Computed values

| Crystal | Symmetry | Case | Theory | Remark | Result |
|---|---|---|---|---|---|
| monoclinic ZrO2 | - | Ta-La pair (Ta_Zr–La_Zr), charge -1, spin 1/2, about C1 symmetry, nucleus: Zr with 7 O at 2.02 to 2.29 Å, 3.96 Å from the atom with the most spin | DD-PBE0 on HSE06 geometries | not checked against measurements | quadrupole coupling eQVzz/h of ⁹¹Zr -30.4 MHz |
| monoclinic HfO2(-111) after fluorination to a coverage of 18.3 F/nm² | - | one impact of a neutral 75 eV Ar atom, 0° incidence (along the normal), aimed 0.1 Å from the top Hf atom, passing an F 1.8 Å above the top at 0.54 Å and an Hf at the top at 0.10 Å, slab temperature 0 K, at the time the force on the projectile peaks | DFT-r2SCAN | not checked against measurements; one trajectory, not a mean | potential energy (relative to the slab at rest and the projectile far away) 22.40 eV |
| Mg monomer on W(211) | - | - | transition-state theory on RPBE with PBEsol's prefactor | the same calculation in r2SCAN+rVV10 missed its lab check on barriers | rate per path of hopping in the easiest direction (25 °C) 3.6e+08 s⁻¹; rate per path of hopping in the easiest direction (100 °C) 2.2e+09 s⁻¹; rate per path of hopping in the easiest direction (250 °C) 1.8e+10 s⁻¹; rate per path of hopping in the easiest direction (400 °C) 5.5e+10 s⁻¹ |
| Pca2₁ HfO2 with 6.25% La on cation sites, compensated by vacancies on 1.56% of O sites | - | biaxially strained (-1%) (111) film, single Hf30La2O63 SQS, coherent polarization reversal by exchange of the polar and nonpolar spacer layers | DFT (LDA) | the same calculation in r2SCAN+rVV10 missed its lab check; real films switch at far lower fields | intrinsic coercive field from the path's steepest slope (forward) 10.2 MV/cm; intrinsic coercive field from the path's steepest slope (backward) 9.4 MV/cm |
| amorphous Ga-Zn oxide (Ga:Zn = 2:1) | - | O atom (bonded to 2 Ga and 1 Zn; 3.40 Å from the defect) at interstitial H (charge +1; as a hydroxyl; nearest metals Ga at 2.4 Å, Ga at 2.5 Å, Zn at 2.5 Å, Ga at 2.6 Å and Ga at 3.4 Å) | HSE06 on r2SCAN geometries | such values missed their lab check; a learned potential made the glass; includes a lasting rearrangement of the glass | quadrupole coupling C_Q of ¹⁷O 5.02 MHz |
| initially clean Cu(111) with 9.1 O atoms added per nm² | - | recoil ejection of O from the surface, outward normal impulse on an outermost oxygen atom bound to the surface via 3 copper neighbors, 0.66 nm² simulation cell at 0 K | r2SCAN+rVV10 on r2SCAN geometries | the same calculation in r2SCAN missed its lab check on differences between elements' cohesive energies | frozen-atom removal energy (to take neutral O far away with every atom frozen) 6.45 eV |
| o-Hf0.5Zr0.5O2(100)/a-SiO2 heterostructure | - | Zr atom (bonded to 1 N at 1.95 Å and 6 O at 2.12 to 2.37 Å; bonded to the added N; 1.5 Å into the orthorhombic Hf0.5Zr0.5O2 from the interface) at an O vacancy with added N (charge -1; 0.8 Å into the orthorhombic Hf0.5Zr0.5O2 from the interface) in a stack | HSE06 ΔSCF | atoms' shifts narrowly missed their lab check; one small model of the interface; the alloy is an ordered stand-in | core-level Zr 3d binding-energy shift (relative to the mean line inside the orthorhombic Hf0.5Zr0.5O2 without the defect) -1.43 eV |
| IrO2(110)-supported W_4 cluster (bare support) | - | most stable cluster geometry obtained, surface reaction not included | RPBE | the same calculation in r2SCAN+rVV10 missed its lab check; may include a change of the surface itself; a larger cell may hold a lower, longer shape; rests on an intact structure that is metastable against reacting with the surface; the thin slab distorts | energy per atom relative to the bulk metal 1.26 eV; binding energy per atom against free atoms (positive if bound) 6.39 eV; energy to split into adsorbed clusters of 2 and 2 atoms -0.02 eV |
| additional magnesium atom in the amorphous Pd80Si20 matrix | - | geometry-optimized from the largest cavities, site average | PBEsol on r2SCAN geometries | not checked against measurements; a learned potential made the glass | solution energy (against bulk Mg) -0.92 eV |
| decomposition of adsorbed Si3H8 to adsorbed SiH3SiH2SiH2 and adsorbed H on silicon-terminated C54 TiSi2(111) with 5.9 preadsorbed iodine atoms per square nanometer | - | simulation cell of 1.36 nm² in the surface plane | rev-vdW-DF2 | this method missed its lab check on clean surfaces' barriers; the layer has a lower arrangement that the search missed; the layer rearranges into a higher form than its reference, and a lower one may exist; it binds differently on the clean surface | energy of the transition state less that on the clean surface, both relative to the gas 0.77 eV |
| 4H-SiC | P63mc | B on C's site next to interstitial F, 4H polytype, charge +2, on the C site with 4 Si at 1.89 Å, atom: F with 1 B at 1.41 Å and 1 Si at 1.85 Å, part of the defect | HSE06 ΔSCF on r2SCAN geometries | such values missed their lab check, which had only other elements | core-level F 1s binding-energy shift (relative to F on C's site at charge +1) 1.72 eV |
| bimolecular gas-phase exchange MoHCl3 + SiH4 → MoH2Cl2 + SiH3Cl | - | - | r2SCAN-D4//ωB97X-D3(BJ) | not checked against measurements | activation enthalpy at 298 K (from separated reactants, triplet path) 84.6 kJ/mol |
| amorphous In-Ga-Zn oxide (In:Ga:Zn = 1:1:4) | - | O atom (bonded to 1 In, 1 Ga and 2 Zn; 3.19 Å from the defect) at interstitial H (charge +1; as a hydroxyl; nearest metals Zn at 2.4 Å, Zn at 2.5 Å, Zn at 2.5 Å, Zn at 2.7 Å and In at 3.2 Å) | LAK on r2SCAN geometries | such values missed their lab check; a learned potential made the glass | quadrupole coupling C_Q of ¹⁷O -2.51 MHz |
| α-cristobalite SiO2(101) slab bearing 4.9 single silanols (≡Si-OH) per square nanometer of surface | - | band of the antisymmetric N-H stretch of NH2 bonded to Hf (one mode per cell) at the reacting site after the step O-HfI3* + NH3 → O-HfI2(NH2)* + HI (earlier: HfI4 binds at O-H and loses I as HI), lateral cell size 1.6 nm² | rev-vdW-DF2 | such values missed their lab check in r2SCAN+rVV10; the product may have lower forms | harmonic wavenumber 3458 cm-1 |
| the gas-phase abstraction Cu(P(CH3)3)(acac) + CH3 → Cu(CH3C(O)CHC(CH2)O)(P(CH3)3) + CH4 | - | acac: acetylacetonate | transition-state theory with Eckart tunneling on PW6B95-D3(BJ)//ωB97X-D3(BJ) | not checked against measurements | log10 of the rate constant in cm³ molecule⁻¹ s⁻¹ (100 °C, high-pressure limit) -16.8; log10 of the rate constant in cm³ molecule⁻¹ s⁻¹ (200 °C, high-pressure limit) -16.1; log10 of the rate constant in cm³ molecule⁻¹ s⁻¹ (300 °C, high-pressure limit) -15.6; log10 of the rate constant in cm³ molecule⁻¹ s⁻¹ (400 °C, high-pressure limit) -15.2 |
| Al3Sc | Pm-3m | Cd migration by the vacancy mechanism, on Al's site, paired with a vacancy of Al, rich limits set by the pure elements or spontaneous vacancies, ignoring other compounds | PBEsol on r2SCAN geometries | the same calculation in r2SCAN missed its lab check; diffusion in real samples may be far faster | activation energy of diffusion with equilibrium vacancies (Al-rich) 2.56 eV; activation energy of diffusion with equilibrium vacancies (Sc-rich) 1.93 eV |
| Au monomer on Ag(110) | - | - | transition-state theory on PBEsol with r2SCAN+rVV10's prefactor | the same calculation in r2SCAN+rVV10 missed its lab check on barriers | rate per path of hopping in the easiest direction (25 °C) 160000 s⁻¹; rate per path of hopping in the easiest direction (100 °C) 4e+06 s⁻¹; rate per path of hopping in the easiest direction (250 °C) 1.6e+08 s⁻¹; rate per path of hopping in the easiest direction (400 °C) 1.2e+09 s⁻¹ |
| (2×2) reconstruction of clean GaAs(111)A | - | reaction Zn(CH3)2(g) → ZnCH3* + CH3* (dissociative adsorption; ZnCH3 goes to the As atom and CH3 to the Ga atom) at two bonded surface atoms (bare Ga and bare As), 1.66 nm² slab cell | rev-vdW-DF2//r2SCAN+rVV10 | not checked against measurements | adsorption energy before reaction (negative if bound) -0.34 eV; reaction energy (from the separated reactants to the product) -1.20 eV |
| LiF(100) | - | reaction Li(SCH3)* → Li vacancy + Li(SCH3)(g) at a top Li atom (originally bonded to 5 F), 1.18 nm² cell | ωB97M-V//r2SCAN+rVV10 | not checked against measurements | desorption energy of the etch product 3.36 eV |
| rutile (TiO2) | - | Mn-on-Ti substitution (Mn_Ti), charge -2, spin 5/2, about D2h symmetry, nucleus: Ti with 6 O at 1.87 to 1.99 Å, 3.56 Å from the atom with the most spin, mean of 4 alike | DD-PBE0 on HSE06 geometries | not checked against measurements | quadrupole coupling eQVzz/h of ⁴⁷Ti -26.3 MHz |
| gaseous BMe2(NMe3) | - | name: dimethyl(trimethylamine)boron | binary-encounter-Bethe (BEB) theory on G0W0 levels//ωB97X-D3(BJ) | this method missed its lab check | peak total electron-impact ionization cross section 21.4 Å² |
| B-Nb2O5 | C2/c | Au on Nb's site | r2SCAN with HSE06 band edges | spin-orbit coupling matters here, and is left out; less sure for a partly filled d or f shell; a charge may not be stable; the host's gap is unsure | transition level above valence band (-2/-3) 3.06 eV; transition level below conduction band (-2/-3) 1.00 eV; transition level above valence band (-3/-4) 3.23 eV; transition level below conduction band (-3/-4) 0.83 eV |
| Ru2Si | Pnma, orthorhombic | nitrogen displaced off-center from the silicon lattice site | PBEsol + defect scattering theory | not checked against measurements | residual resistivity in the dilute limit (averaged over directions) 27.4 μΩ cm per at.% |
| reaction SiH2I2* → SiH2I* + I* on Si-terminated CoSi2(111) precovered with 2.7 Me-amd per nm² | - | 1.49 nm² cell, Me-amd: N,N'-dimethylacetamidinate | RPBE//rev-vdW-DF2 | not checked against measurements; the layer rearranges into a lower form than its reference; an adsorbed state may be short-lived; the layer has a lower arrangement that the search missed | reaction energy (each species adsorbed separately) -0.74 eV |